DFT results

Y₁₂SiGeTe₆Se₄ (C2/m, No. 12) was studied in PBEsol, where its ΔEf equals -1.54 eV per atom. Within MS1, the (1 0 0) facet of TiNiAs (titanium nickel arsenide) (Pnma, No. 62) (12.3 Å thick film) (remark: doubtful: it includes the strain energy of another functional's geometry) is found to have an E_surf of 1.94 J/m². Nitrogen on the oxygen site (N_O) in Sc₆Al₂O (scandium aluminum oxide) (Fm3̄m, No. 225) (substituted fraction x = 1/4) was studied in SevenNet-l3i5 (machine-learned potential), where its substitution energy E_sub equals 2.08 eV. The (1 0 0) facet of LaZrAs (lanthanum zirconium arsenide) (P4/nmm, No. 129) (10.4 Å thick film) was studied in r2SCAN, where its electronic density of states near the Fermi level (within about 0.2 eV) equals 0.950 states/eV per atom. Within vdW-DF-cx, the (110) surface of ZnV2O6 (Amm2) (7.4 Å film) is found to have a VBM depth below vacuum of 7.72 eV. The (1 1 0) facet of Ta₂Mo₃ intermetallic (P4/mmm, No. 123) (9.0 Å thick film) was studied in HSE12s, where its calculated energy band gap equals 0.00 eV. The (101̄0) facet of Mg₄Pt₂PdAu intermetallic (R3̄m, No. 166) (3.9 Å thick film) was studied in HSE06, where its calculated energy band gap equals 0.00 eV. Within LDA, Si₃Ge₂Sn (I4̄m2, No. 119) is found to have a c33 of 130.6 GPa, a c44 of 62.82 GPa, a Poisson's ratio from the Hill-averaged bulk and shear moduli of 0.224 and a HV (empirical estimate) of 7.982 GPa.